Compound & Symmetry & Functional & Compound formation energy from RPA total energies [eV/atom] \\
\hline
HoScRe$_{3}$Os & P6$_{3}$mc & the RPA on formation and cohesion (on r2SCAN's orbitals) & -0.30 \\